Relaxed structures from a DFT study of interstitial O near the interface of monoclinic HfO2(001) on amorphous SiO2

They can include metastable forms and reference structures, such as a clean host or a free molecule. Learned potentials proposed many of the starting structures, and made any amorphous part.

A periodic cell (Hf50O179Si39, charge +2), relaxed in r2SCAN:
268
Lattice="11.4649 0 0 0.1224 11.5557 0 0 0 26.6217" pbc="T T T"
O 0.53 4.08 0.043
O 10.489 1.832 0.09
O 2.881 8.643 0.097
O 7.934 8.835 0.109
O 3.448 11.318 0.089
O 1.178 6.736 0.2
O 6.133 4.151 0.283
O 2.781 2.287 0.516
O 9.647 5.289 0.538
O 0.584 9.31 0.503
O 7.446 0.25 0.626
Hf 5.665 11.395 0.675
O 5.443 6.983 0.775
Hf 3.525 6.777 0.968
Hf 9.991 9.011 0.965
Hf 0.776 2.233 1.204
Hf 7.748 4.493 1.217
Hf 9.132 0.784 1.387
Hf 4.708 3.184 1.379
Hf 2.402 10.1 1.546
Hf 0.129 5.579 1.572
O 3.595 4.888 1.75
Hf 6.82 7.984 1.664
O 1.183 0.309 1.772
O 8.291 2.684 1.784
O 5.842 9.717 1.881
O 10.638 7.356 2.003
O 5.47 1.445 2.365
O 10.131 10.688 2.4
O 0.912 3.772 2.537
O 7.75 6.161 2.454
O 3.288 8.353 2.575
O 10.807 1.751 2.726
O 8.609 8.668 2.716
O 6.291 4.027 2.807
O 1.682 6.28 2.815
O 3.857 10.967 2.775
O 3.547 2.853 3.24
O 10.337 5.122 3.236
O 8.149 0.563 3.284
O 1.251 9.737 3.285
O 5.898 7.583 3.5
Hf 0.208 0.002 3.642
Hf 7.138 2.292 3.665
Hf 2.617 4.616 3.688
Hf 9.496 6.971 3.697
Hf 4.835 9.346 3.739
Hf 3.973 1.049 4.021
Hf 10.858 3.351 4.137
Hf 1.772 7.931 4.129
Hf 8.669 10.302 4.083
Hf 6.32 5.685 4.154
O 1.935 0.792 4.404
O 6.653 10.042 4.444
O 8.849 3.053 4.486
O 4.32 5.402 4.467
O 11.228 7.563 4.568
O 5.867 1.31 5.035
O 1.307 3.631 5.098
O 8.221 5.925 5.112
O 10.551 10.543 5.052
O 3.651 8.244 5.17
O 11.141 1.466 5.322
O 6.592 3.78 5.373
O 2.061 6.074 5.416
O 8.944 8.383 5.369
O 4.364 10.717 5.351
O 3.595 2.033 5.917
O 8.281 11.287 5.932
O 10.498 4.374 5.966
O 1.371 8.952 5.959
O 5.962 6.581 6.058
Hf 1.588 1.739 6.265
Hf 8.477 4.059 6.324
Hf 10.847 8.624 6.332
Hf 6.282 10.962 6.274
Hf 3.935 6.362 6.356
Hf 9.903 0.421 6.691
Hf 5.323 2.748 6.695
Hf 3.113 9.656 6.748
Hf 0.766 5.069 6.768
Hf 7.709 7.339 6.77
O 2.115 11.43 7.035
O 8.954 2.231 7.107
O 4.353 4.528 7.129
O 6.704 9.112 7.085
O 11.312 6.861 7.236
O 6.215 1.048 7.655
O 1.651 3.365 7.712
O 10.894 10.281 7.661
O 8.583 5.656 7.77
O 4.009 7.949 7.788
O 0.094 1.307 7.924
O 4.786 10.523 7.93
O 7.015 3.634 7.982
O 2.446 5.93 8.045
O 9.352 8.206 8.033
O 8.854 0.101 8.53
O 4.299 2.435 8.55
O 11.168 4.74 8.637
O 2.048 9.318 8.593
O 6.676 7.035 8.699
Hf 7.907 1.88 8.882
Hf 3.326 4.2 8.941
Hf 5.695 8.807 8.913
Hf 1.067 11.126 8.862
Hf 10.231 6.529 9.062
Hf 4.728 0.594 9.255
Hf 0.126 2.902 9.337
Hf 9.402 9.844 9.343
Hf 7.11 5.197 9.418
Hf 2.501 7.519 9.426
O 2.706 0.314 9.614
O 7.408 9.583 9.689
O 9.614 2.5 9.832
O 5.093 4.881 9.852
O 0.533 7.158 9.928
O 11.286 10.113 10.236
O 6.594 0.83 10.253
O 2.028 3.127 10.298
O 8.961 5.391 10.406
O 4.448 7.724 10.444
O 0.388 1.055 10.506
O 7.314 3.29 10.534
O 5.144 10.208 10.507
O 2.822 5.569 10.635
O 9.669 7.934 10.744
O 4.315 1.564 11.08
O 8.986 10.96 11.14
O 2.187 8.761 11.244
O 11.258 3.853 11.271
Hf 2.291 1.304 11.386
O 6.709 6.064 11.545
Hf 9.204 3.636 11.588
Hf 7.079 10.483 11.569
Hf 4.726 5.814 11.653
Hf 11.518 8.268 11.742
Hf 6.136 2.18 11.798
O 1.816 10.817 11.819
Hf 4.061 9.252 11.922
Hf 10.758 11.536 11.857
Hf 1.551 4.575 12.021
O 7.382 8.725 12.305
Hf 8.375 7.031 12.373
O 3.045 11.047 12.401
O 4.984 3.818 12.5
O 1.503 6.921 12.55
O 9.638 1.639 12.801
O 2.52 2.863 12.83
O 10.915 9.83 12.752
O 7.201 0.652 12.884
O 7.611 3.058 13.041
O 9.361 4.943 13.088
O 4.103 7.589 13.07
O 5.382 10.516 13.072
O 0.694 0.701 13.228
O 10.477 7.092 13.169
O 3.241 5.339 13.288
O 4.764 1.569 13.608
Si 3.967 3.062 13.564
O 0.506 4.888 13.649
Si 2.73 6.843 13.629
Si 8.247 1.691 13.66
Si 10.569 5.612 13.954
Si 5.025 0.041 14.277
O 8.076 6.95 14.341
O 1.561 9.875 14.303
Si 0.796 11.33 14.57
O 3.837 3.473 15.07
O 2.281 7.43 15.061
O 3.881 11.07 15.083
O 10.745 11.069 15.1
O 8.188 1.663 15.276
O 6.151 0.203 15.396
O 10.396 5.384 15.541
O 8.928 9.142 15.515
Si 1.581 8.819 15.557
O 1.5 0.434 15.808
Si 8.216 7.686 15.763
O 11.492 8.663 15.946
Si 10.306 9.79 16.024
Si 6.881 1.365 16.252
O 5.969 2.71 16.404
O 6.753 7.855 16.395
Si 2.899 11.132 16.363
Si 4.583 3.568 16.498
O 4.764 5.149 16.749
O 2.436 9.599 16.703
O 9.048 6.936 16.96
Si 10.258 5.873 17.086
O 3.522 2.968 17.541
O 0.173 6.576 17.55
O 10.179 10.311 17.523
O 3.455 0.321 17.604
O 4.571 7.703 17.645
O 7.194 0.773 17.715
Si 6.081 8.312 17.782
Si 4.208 6.139 17.921
O 6.319 9.899 17.864
O 2.629 5.983 18.11
O 10.004 4.718 18.23
Si 3.084 1.692 18.414
O 1.505 1.674 18.709
Si 7.015 11.073 18.737
Si 1.216 6.376 18.767
Si 10.042 10.581 19.101
O 4.999 5.644 19.238
O 6.665 7.684 19.171
O 8.446 10.687 19.408
O 10.728 0.37 19.456
O 1.353 7.735 19.611
O 3.98 1.754 19.735
Si 10.715 4.394 19.692
O 0.66 5.193 19.716
Si 0.374 1.466 19.858
O 10.743 9.372 19.923
O 5.914 11.374 19.874
O 11.016 2.841 19.965
Si 6.157 6.422 20.048
O 7.403 5.453 20.329
Si 0.734 8.922 20.49
O 1.808 10.147 20.458
Si 4.815 0.784 20.716
O 9.815 4.869 20.952
O 1.165 1.017 21.223
O 5.854 1.69 21.546
O 5.473 6.813 21.477
O 3.665 0 21.583
Si 8.342 5.008 21.567
Si 2.182 11.252 21.599
O 5.227 4.182 21.981
O 0.561 8.47 22.043
O 7.762 3.587 22.153
Si 6.261 2.996 22.378
Si 5.036 5.689 22.555
O 8.3 6.173 22.722
O 1.696 10.616 23.035
O 3.544 5.822 23.103
Si 0.746 9.322 23.401
O 6.073 2.499 23.921
O 5.987 5.813 23.864
Si 7.38 6.581 24.006
O 10.77 9.777 23.965
O 10.133 0.681 24.317
O 7.104 8.147 24.266
O 11.24 2.974 24.401
O 1.694 4.696 24.356
O 8.272 10.403 24.494
O 3.542 1.427 24.589
Si 3.21 5.173 24.552
O 1.346 8.394 24.586
O 10.685 5.486 24.754
Si 9.803 10.75 24.79
Si 4.813 2.436 24.901
O 4.118 3.886 24.958
Si 0.32 4.352 25.051
Si 11.091 1.6 25.187
O 8.117 6.009 25.349
Si 7.269 9.401 25.286
O 1.126 1.066 25.671
O 3.432 6.22 25.717
O 5.94 10.193 25.719
Si 9.671 6.198 25.78
Si 2.759 1.087 25.969
O 10.131 7.708 26.01
Si 1.386 8.22 26.18
O 5.219 1.826 26.376
O 9.958 10.763 26.42

A periodic cell (Hf50O179Si39, charge +1, net moment 1 μB), relaxed in r2SCAN:
268
Lattice="11.4649 0 0 0.1224 11.5557 0 0 0 26.6217" pbc="T T T"
O 10.505 1.835 0.114
O 0.551 4.074 0.058
O 2.908 8.632 0.11
O 7.957 8.834 0.118
O 3.463 11.312 0.097
O 1.193 6.727 0.213
O 6.173 4.145 0.309
O 2.801 2.288 0.518
O 9.665 5.293 0.539
O 0.613 9.306 0.525
O 7.472 0.256 0.621
Hf 5.7 11.398 0.675
O 5.486 6.996 0.769
Hf 3.574 6.769 0.958
Hf 10.019 9.008 0.98
Hf 0.799 2.227 1.223
Hf 7.78 4.487 1.244
Hf 9.144 0.779 1.405
Hf 4.742 3.177 1.376
Hf 0.155 5.575 1.583
Hf 2.431 10.092 1.558
Hf 6.847 7.987 1.68
O 1.216 0.309 1.794
O 8.337 2.687 1.828
O 3.635 4.887 1.764
O 5.872 9.724 1.894
O 10.662 7.35 2.017
O 5.495 1.444 2.365
O 10.158 10.686 2.424
O 0.935 3.768 2.549
O 7.773 6.161 2.471
O 3.315 8.349 2.585
O 8.64 8.666 2.727
O 10.839 1.741 2.751
O 6.323 4.017 2.834
O 1.701 6.267 2.83
O 3.879 10.961 2.789
O 3.558 2.84 3.234
O 10.341 5.102 3.235
O 8.157 0.548 3.281
O 1.267 9.727 3.284
O 5.917 7.577 3.509
Hf 7.172 2.287 3.686
Hf 2.647 4.609 3.693
Hf 9.519 6.963 3.708
Hf 4.863 9.345 3.75
Hf 0.362 11.551 3.661
Hf 4.001 1.048 4.028
Hf 1.8 7.926 4.131
Hf 8.702 10.301 4.1
Hf 10.885 3.347 4.155
Hf 6.346 5.682 4.171
O 1.967 0.766 4.432
O 8.885 2.999 4.548
O 4.347 5.38 4.485
O 6.689 10.032 4.459
O 11.254 7.54 4.585
O 5.888 1.31 5.041
O 1.333 3.624 5.108
O 8.247 5.919 5.126
O 10.586 10.535 5.088
O 3.674 8.238 5.172
O 11.179 1.462 5.347
O 6.634 3.775 5.403
O 2.089 6.068 5.425
O 8.974 8.384 5.37
O 4.401 10.714 5.357
O 3.623 2.044 5.914
O 1.391 8.975 5.932
O 8.314 11.333 5.917
O 10.524 4.399 5.956
O 5.981 6.581 6.061
Hf 1.622 1.724 6.286
Hf 10.88 8.614 6.34
Hf 6.317 10.957 6.287
Hf 8.514 4.046 6.357
Hf 3.957 6.351 6.372
Hf 9.947 0.407 6.727
Hf 5.349 2.743 6.714
Hf 3.139 9.643 6.748
Hf 0.801 5.056 6.776
Hf 7.727 7.342 6.772
O 6.734 9.111 7.084
O 2.176 11.437 7.084
O 9.086 2.272 7.235
O 4.404 4.53 7.153
O 11.362 6.856 7.256
O 6.267 1.052 7.666
O 1.672 3.351 7.719
O 10.929 10.253 7.726
O 8.605 5.653 7.776
O 4.03 7.948 7.782
O 4.819 10.517 7.929
O 0.135 1.273 7.956
O 7.059 3.608 8.015
O 9.374 8.191 8.005
O 2.472 5.912 8.053
O 8.84 0.055 8.475
O 4.295 2.417 8.541
O 2.022 9.27 8.526
O 11.142 4.688 8.62
O 6.698 7.027 8.693
Hf 7.942 1.832 8.916
Hf 5.71 8.804 8.937
Hf 1.13 11.083 8.9
Hf 3.367 4.21 8.976
Hf 10.243 6.513 9.04
Hf 4.733 0.588 9.269
Hf 0.218 2.897 9.353
Hf 7.135 5.205 9.436
Hf 9.426 9.805 9.368
Hf 2.562 7.531 9.453
O 2.764 0.17 9.702
O 7.429 9.556 9.682
O 5.146 4.864 9.886
O 0.551 7.105 9.956
O 9.705 2.137 10.149
O 6.582 0.854 10.247
O 2.042 3.196 10.289
O 9.006 5.379 10.397
O 4.464 7.73 10.404
O 11.267 10.187 10.436
O 0.573 1.044 10.457
O 7.412 3.279 10.537
O 5.169 10.227 10.507
O 2.882 5.595 10.63
O 9.719 7.944 10.659
O 8.918 11.091 10.966
O 4.329 1.607 11.069
O 2.14 8.858 11.113
O 11.252 3.871 11.242
Hf 2.371 1.159 11.521
Hf 10.431 0.492 11.576
Hf 9.21 3.702 11.642
O 6.769 6.097 11.56
Hf 0.181 8.241 11.64
Hf 7.064 10.503 11.567
Hf 4.758 5.903 11.651
Hf 6.137 2.227 11.788
Hf 3.899 9.466 11.91
Hf 1.576 4.579 12.014
O 7.457 8.759 12.265
Hf 8.461 7.11 12.401
O 3.036 11.123 12.429
O 4.97 3.83 12.492
O 1.504 6.852 12.496
O 2.517 2.847 12.835
O 7.24 0.735 12.861
O 9.616 1.848 12.924
O 10.161 9.265 12.941
O 0.529 0.523 12.95
O 10.577 6.966 13.044
O 4.021 7.719 13.016
O 5.512 10.524 13.049
O 9.808 10.53 13
O 7.512 3.15 13.093
O 9.346 4.919 13.185
O 3.3 5.387 13.272
O 4.744 1.558 13.616
Si 3.969 3.059 13.554
Si 2.721 6.876 13.561
Si 8.18 1.808 13.715
O 0.515 4.728 13.656
Si 10.645 5.558 13.944
O 1.314 9.724 14.049
Si 5.034 0.01 14.235
Si 0.747 11.279 14.343
O 8.185 7.081 14.365
O 2.197 7.402 15.002
O 3.972 10.828 15.024
O 3.832 3.488 15.057
O 10.81 11.075 15.147
O 8.134 1.736 15.328
O 6.109 0.249 15.4
O 1.625 0.448 15.394
Si 1.426 8.768 15.405
O 10.492 5.472 15.55
O 8.842 9.272 15.722
Si 8.226 7.751 15.818
O 11.358 8.594 15.855
Si 10.306 9.83 16.079
Si 2.87 11.098 16.156
Si 6.827 1.388 16.282
O 6.734 7.81 16.41
O 5.907 2.717 16.481
Si 4.519 3.57 16.507
O 2.231 9.641 16.514
O 4.714 5.147 16.77
O 9.052 6.958 16.989
Si 10.291 5.928 17.09
O 3.354 0.311 17.418
O 3.422 2.962 17.516
O 0.164 6.671 17.614
O 4.533 7.715 17.641
O 10.375 10.355 17.581
O 7.166 0.771 17.733
Si 6.047 8.312 17.772
O 6.288 9.9 17.833
Si 4.179 6.15 17.93
O 2.605 5.989 18.134
O 10.05 4.741 18.211
Si 3.021 1.627 18.321
O 1.457 1.577 18.683
Si 7.013 11.044 18.721
Si 1.217 6.425 18.809
Si 10.072 10.579 19.142
O 4.978 5.669 19.248
O 6.628 7.714 19.177
O 8.458 10.627 19.342
O 10.672 0.39 19.591
O 3.97 1.619 19.607
Si 10.728 4.419 19.686
O 1.407 7.776 19.653
O 0.651 5.251 19.76
Si 0.369 1.468 19.889
O 5.949 11.311 19.906
O 11.064 2.873 19.954
O 10.755 9.371 19.981
Si 6.137 6.447 20.054
O 7.388 5.479 20.319
Si 0.76 8.948 20.531
O 1.81 10.192 20.483
Si 4.819 0.759 20.67
O 9.794 4.863 20.93
O 1.196 1.063 21.247
O 5.832 1.745 21.436
O 5.465 6.836 21.488
O 3.684 0.026 21.597
Si 8.327 5.019 21.551
Si 2.199 11.289 21.628
O 5.213 4.206 21.973
O 7.741 3.597 22.131
O 0.608 8.486 22.079
Si 6.238 3.004 22.339
Si 5.037 5.707 22.567
O 8.307 6.182 22.704
O 3.549 5.838 23.12
O 1.718 10.645 23.061
Si 0.777 9.343 23.437
O 6.047 2.445 23.859
O 6.009 5.817 23.859
Si 7.402 6.588 24.003
O 10.796 9.791 23.983
O 10.141 0.687 24.341
O 7.125 8.152 24.267
O 11.248 2.974 24.421
O 1.724 4.666 24.368
O 8.295 10.4 24.511
O 3.53 1.417 24.585
Si 3.234 5.164 24.566
O 1.376 8.408 24.612
O 10.724 5.493 24.764
Si 9.823 10.753 24.817
Si 4.816 2.412 24.883
O 4.157 3.876 24.935
Si 0.346 4.348 25.067
Si 11.102 1.603 25.213
O 8.153 6.011 25.329
Si 7.288 9.399 25.3
O 1.135 1.062 25.691
O 3.47 6.202 25.727
O 5.955 10.184 25.723
Si 9.699 6.204 25.784
Si 2.773 1.081 25.98
O 10.155 7.714 26.019
Si 1.408 8.21 26.206
O 5.234 1.814 26.356
O 9.989 10.761 26.441

A periodic cell (Hf50O179Si39, charge +2, net moment 2 μB), relaxed in r2SCAN:
268
Lattice="11.4649 0 0 0.1224 11.5557 0 0 0 26.6217" pbc="T T T"
O 10.505 1.835 0.114
O 0.551 4.071 0.055
O 2.917 8.628 0.109
O 7.965 8.832 0.117
O 3.463 11.311 0.091
O 1.201 6.725 0.213
O 6.184 4.139 0.307
O 2.811 2.286 0.519
O 9.671 5.296 0.532
O 0.622 9.304 0.521
O 7.478 0.252 0.636
Hf 5.707 11.395 0.664
O 5.497 6.99 0.776
Hf 3.583 6.767 0.95
Hf 10.029 9.009 0.972
Hf 0.806 2.227 1.213
Hf 7.791 4.487 1.238
Hf 9.154 0.777 1.403
Hf 4.749 3.176 1.365
Hf 2.437 10.093 1.547
Hf 0.16 5.574 1.572
Hf 6.86 7.988 1.673
O 1.218 0.306 1.789
O 8.343 2.686 1.833
O 3.642 4.885 1.763
O 5.881 9.721 1.894
O 10.669 7.35 2.017
O 5.508 1.451 2.372
O 10.168 10.687 2.428
O 0.944 3.77 2.545
O 7.786 6.163 2.47
O 3.326 8.353 2.585
O 10.848 1.744 2.749
O 8.65 8.671 2.733
O 6.333 4.024 2.833
O 1.707 6.269 2.826
O 3.888 10.966 2.781
O 3.569 2.841 3.233
O 10.347 5.101 3.232
O 8.174 0.551 3.299
O 1.276 9.728 3.283
O 5.934 7.581 3.515
Hf 0.369 11.549 3.65
Hf 7.178 2.288 3.676
Hf 2.657 4.609 3.678
Hf 9.53 6.962 3.7
Hf 4.874 9.345 3.737
Hf 4.013 1.048 4.016
Hf 10.893 3.347 4.142
Hf 1.809 7.927 4.118
Hf 8.715 10.301 4.101
Hf 6.357 5.684 4.16
O 1.974 0.776 4.422
O 4.357 5.389 4.481
O 6.702 10.039 4.463
O 8.893 3.001 4.551
O 11.263 7.543 4.584
O 5.901 1.305 5.052
O 1.338 3.624 5.104
O 8.256 5.918 5.127
O 10.595 10.534 5.092
O 3.686 8.234 5.172
O 11.181 1.458 5.348
O 4.407 10.713 5.348
O 6.64 3.774 5.399
O 2.094 6.069 5.42
O 8.984 8.382 5.38
O 3.634 2.044 5.913
O 1.404 8.972 5.929
O 10.532 4.402 5.953
O 8.331 11.317 5.96
O 5.995 6.576 6.071
Hf 1.632 1.728 6.264
Hf 8.524 4.052 6.34
Hf 10.894 8.623 6.328
Hf 6.326 10.96 6.276
Hf 3.969 6.354 6.354
Hf 9.963 0.414 6.731
Hf 5.358 2.746 6.702
Hf 3.152 9.645 6.729
Hf 0.808 5.064 6.756
Hf 7.736 7.346 6.764
O 4.407 4.528 7.141
O 6.735 9.105 7.081
O 2.178 11.434 7.061
O 9.092 2.277 7.246
O 11.36 6.858 7.255
O 6.297 1.057 7.683
O 1.68 3.366 7.714
O 10.937 10.259 7.721
O 8.616 5.66 7.78
O 4.054 7.953 7.785
O 0.152 1.287 7.946
O 4.834 10.529 7.917
O 7.06 3.624 8.009
O 2.484 5.922 8.044
O 9.383 8.203 8.031
O 4.315 2.419 8.539
O 2.04 9.271 8.517
O 8.915 0.091 8.571
O 11.137 4.694 8.615
O 6.726 7.046 8.72
Hf 7.935 1.85 8.905
Hf 5.728 8.815 8.928
Hf 1.15 11.085 8.872
Hf 3.377 4.21 8.956
Hf 10.236 6.508 9.017
Hf 4.761 0.587 9.257
Hf 0.243 2.91 9.325
Hf 7.128 5.204 9.425
Hf 2.602 7.533 9.423
Hf 9.444 9.808 9.377
O 2.787 0.189 9.671
O 7.44 9.64 9.655
O 5.144 4.87 9.879
O 0.56 7.101 9.94
O 9.709 2.135 10.184
O 6.621 0.841 10.275
O 2.053 3.203 10.279
O 0.598 1.062 10.429
O 8.995 5.411 10.414
O 4.479 7.728 10.407
O 11.301 10.197 10.406
O 7.428 3.283 10.534
O 5.161 10.232 10.498
O 2.88 5.596 10.622
O 9.723 7.967 10.708
O 4.355 1.607 11.059
O 2.157 8.85 11.092
O 11.25 3.868 11.232
O 8.999 10.957 11.18
Hf 10.429 0.568 11.499
Hf 2.403 1.165 11.483
O 6.752 6.04 11.576
Hf 0.222 8.211 11.572
Hf 7.047 10.511 11.555
Hf 9.214 3.726 11.653
Hf 4.735 5.898 11.651
Hf 6.149 2.239 11.799
Hf 3.903 9.463 11.91
Hf 1.575 4.575 12.005
O 7.357 8.686 12.156
Hf 8.414 7.051 12.355
O 3.009 11.118 12.402
O 4.962 3.829 12.497
O 1.499 6.846 12.469
O 2.507 2.836 12.827
O 0.428 0.449 12.922
O 7.246 0.744 12.879
O 9.621 1.849 12.928
O 10.354 9.722 12.891
O 3.998 7.714 13.02
O 5.51 10.529 13.045
O 7.543 3.173 13.092
O 9.335 5.04 13.145
O 10.569 7.116 13.083
O 3.279 5.379 13.271
O 9.301 9.526 13.462
O 4.75 1.563 13.603
Si 3.957 3.057 13.558
O 0.472 4.79 13.611
Si 2.698 6.869 13.561
Si 8.186 1.821 13.727
Si 10.639 5.663 13.937
O 1.271 9.7 14.046
Si 5.024 0.019 14.234
O 8.202 7.203 14.35
Si 0.673 11.246 14.334
O 2.143 7.38 14.992
O 3.925 10.866 14.984
O 3.802 3.469 15.062
O 10.7 11.04 15.081
O 8.116 1.744 15.335
O 6.098 0.239 15.399
O 1.539 0.417 15.387
Si 1.398 8.756 15.412
O 10.502 5.529 15.536
Si 8.198 7.75 15.865
O 11.33 8.621 15.885
O 8.814 9.28 15.923
Si 2.829 11.102 16.133
Si 10.296 9.863 16.157
Si 6.805 1.384 16.291
O 6.69 7.791 16.404
O 5.876 2.706 16.48
Si 4.488 3.562 16.518
O 2.233 9.628 16.492
O 4.686 5.14 16.765
O 8.994 6.891 17
Si 10.281 5.921 17.099
O 3.32 0.322 17.381
O 3.392 2.959 17.53
O 0.123 6.706 17.636
O 4.497 7.714 17.634
O 10.474 10.483 17.606
O 7.153 0.76 17.732
Si 6.011 8.307 17.772
O 6.269 9.893 17.825
Si 4.147 6.148 17.925
O 2.568 5.99 18.101
O 10.076 4.71 18.192
Si 3.002 1.612 18.327
O 1.444 1.543 18.709
Si 7.013 11.025 18.718
Si 1.202 6.446 18.811
O 4.94 5.669 19.245
O 6.597 7.707 19.169
Si 10.091 10.609 19.173
O 8.471 10.604 19.303
O 3.98 1.575 19.586
O 1.43 7.796 19.645
O 10.653 0.409 19.699
Si 10.735 4.423 19.688
O 0.642 5.278 19.768
Si 0.378 1.474 19.94
O 5.969 11.288 19.919
O 11.095 2.889 19.982
Si 6.11 6.438 20.049
O 10.769 9.369 19.965
O 7.362 5.47 20.304
Si 0.774 8.959 20.531
O 1.812 10.213 20.491
Si 4.833 0.742 20.669
O 9.776 4.873 20.906
O 1.225 1.08 21.286
O 5.839 1.748 21.415
Si 8.312 5.02 21.534
O 5.45 6.831 21.485
O 3.704 0.019 21.61
Si 2.217 11.293 21.648
O 5.21 4.201 21.975
O 7.74 3.598 22.123
O 0.614 8.492 22.075
Si 6.24 3 22.329
Si 5.033 5.702 22.567
O 8.298 6.186 22.685
O 3.546 5.828 23.124
O 1.736 10.639 23.076
Si 0.789 9.339 23.438
O 6.051 2.431 23.848
O 6.008 5.817 23.857
Si 7.403 6.586 23.991
O 10.809 9.788 23.992
O 10.146 0.684 24.339
O 7.129 8.15 24.263
O 11.234 2.979 24.419
O 1.737 4.639 24.374
O 8.305 10.398 24.511
O 3.535 1.415 24.582
Si 3.242 5.15 24.568
O 1.385 8.396 24.608
O 10.742 5.503 24.76
Si 9.832 10.751 24.816
Si 4.825 2.404 24.876
O 4.174 3.87 24.946
Si 0.349 4.346 25.061
Si 11.1 1.607 25.209
O 8.163 6.011 25.314
Si 7.296 9.395 25.294
O 1.137 1.077 25.695
O 3.476 6.192 25.728
O 5.964 10.181 25.723
Si 9.706 6.206 25.774
Si 2.777 1.083 25.975
O 10.163 7.715 26.02
Si 1.417 8.207 26.201
O 5.243 1.805 26.353
O 9.995 10.763 26.443
